First-principles data

crystal  system  method  remark  result
amorphous In-Ga-Zn-O (In:Ga:Zn = 1:4:1)  In atom (bonded to 4 O at 2.04 to 2.14 Å), defect-free, quenched sample 8  r²SCAN with semicore states  such values missed their lab check, which had only other elements; a learned potential made the glass  ¹¹⁵In NQCC (C_Q) -231 MHz
amorphous InGaO_x (In/Ga = 2/1)  In atom (bonded to 6 O; 3.86 Å from the defect) at an O vacancy holding one H (charge -1; as H on metal; the missing O was bonded to 1 In and 2 Ga; nearest metals Ga at 1.8 Å, Ga at 2.0 Å, In at 2.4 Å, Ga at 2.8 Å and In at 3.1 Å)  HSE06 on r²SCAN geometries  such values missed their lab check, which had only other elements; a learned potential made the glass; it may ionize in a larger cell; metals trap two of the electrons, and in HSE06 such forms are almost never as stable as charge +1  ¹¹⁵In NQCC (C_Q) 180 MHz
amorphous In-Ga-Zn oxide (In:Ga:Zn = 4:1:1)  In atom (bonded to 6 O at 2.09 to 2.52 Å), defect-free, quenched sample 5  LAK on r²SCAN geometries  such values missed their lab check, which had only other elements; a learned potential made the glass; the sign means little, as η is near 1  ¹¹⁵In NQCC (C_Q) -179 MHz
amorphous InZnO_x (In/Zn = 1/1)  In atom (bonded to 6 O at 2.07 to 2.39 Å), defect-free, quenched sample 7  r²SCAN with semicore states  such values missed their lab check, which had only other elements; a learned potential made the glass  ¹¹⁵In NQCC (C_Q) 180 MHz
amorphous In-Ga-Zn oxide (In:Ga:Zn = 1:1:2)  In atom (bonded to 5 O; 3.88 Å from the defect) at an O vacancy holding one H (charge -1; as H on metal; the missing O was bonded to 1 In, 1 Ga and 1 Zn; nearest metals Ga at 1.7 Å, In at 2.2 Å, Zn at 2.4 Å, Zn at 3.1 Å and Zn at 3.2 Å)  LAK on r²SCAN geometries  such values missed their lab check, which had only other elements; a learned potential made the glass; it may ionize in a larger cell; metals trap two of the electrons, and in HSE06 such forms are almost never as stable as charge +1  ¹¹⁵In NQCC (C_Q) 224 MHz
amorphous InZnO_x (In/Zn = 2/1)  In atom (bonded to 6 O; 2.44 Å from the defect) at interstitial H (charge -1; as a hydroxyl; nearest metals In at 2.4 Å, In at 2.5 Å, In at 2.6 Å, Zn at 2.6 Å and In at 2.9 Å)  r2SCAN meta-GGA  such values missed their lab check, which had only other elements; a learned potential made the glass; the structure isn't a minimum in HSE06; it may ionize in a larger cell; metals trap two of the electrons, and in HSE06 such forms are almost never as stable as charge +1; includes a lasting rearrangement of the glass  ¹¹⁵In NQCC (C_Q) -88 MHz; electric-field-gradient (EFG) asymmetry η 0.79
amorphous InZnO_x (In/Zn = 5/1)  In atom (bonded to 6 O at 2.12 to 2.23 Å), defect-free, quenched sample 7  LAK on r²SCAN geometries  such values missed their lab check, which had only other elements; a learned potential made the glass  ¹¹⁵In NQCC (C_Q) 156 MHz
amorphous In-Ga-Zn-O (In:Ga:Zn = 10:1:1)  In atom (bonded to 4 O; 3.30 Å from the defect) at interstitial H (charge -1; as H on metal; nearest metals In at 1.9 Å, In at 2.1 Å, Ga at 2.3 Å, Ga at 2.6 Å and In at 2.8 Å)  HSE06 on r²SCAN geometries  such values missed their lab check, which had only other elements; a learned potential made the glass; usually not the lowest form at this charge  ¹¹⁵In NQCC (C_Q) -272 MHz